DFT results

TiTa2Ge2Si4 [No. 21] by r²SCAN+SOC → density of electronic states g(E) within roughly 0.2 eV on either side of the Fermi level 0.233 states/eV per atom
HfPt2In [No. 123] by r2SCAN → mean atomic volume 18.3 Å3/atom
ordered Ge0.75Si0.25 [No. 51], (010) in-plane biaxial strain of -1.5% by PBEsol → frequency of the lowest Γ-point optical mode (negative values denote imaginary frequencies) 63.52 cm^-1
LuTaO4 [No. 36] by PBEsol → E_f -3.19 eV atom⁻¹